DFT results

formula & space group & case & functional & result \\
\hline
Sn2SeS & P4/mmm, no. 123 & - & PET-OMat-S (machine-learned potential) & V/N 26.4 A^3/atom \\
Cd2SeTe & R3m & -1% biaxial strain in the (0001) plane & r²SCAN+rVV10 & min. optical phonon freq. at Γ (imag. as negative) 27.42 1/cm \\
BaPbHf2O6 & Pmm2, no. 25 & - & HSE06 & theoretical smallest direct gap 4.979 eV \\
NaLiTaNbO6 & R3, no. 146 & - & PBEsol & average electron effective mass 1.20 m_e \\